First-principles data

At the DFT-r2SCAN level, monoclinic sodium cyanamide (space group No. 12) shows a calculated least direct gap of 3.94 eV.

At the DFT-PBEsol level, CoTi2O5 (space group Cmcm) shows a largest atomic moment of 2.30 μB, a magnetisation of 0.00 T and a lead of parallel spins over the best other order of -52 meV per magnetic atom.